Simulation summary

1. SrTe(100)/CdTe(100) stack: r2SCAN+rVV10 with HSE06 band edges valence band offset of SrTe with respect to CdTe -0.420 eV, conduction band offset of SrTe with respect to CdTe 0.486 eV
2. BiCuS2(001)/InTaO4(11-1) stack: r2SCAN+rVV10 with HSE06 band edges valence band offset of BiCuS2 with respect to InTaO4 2.34 eV, conduction band offset of BiCuS2 with respect to InTaO4 -1.82 eV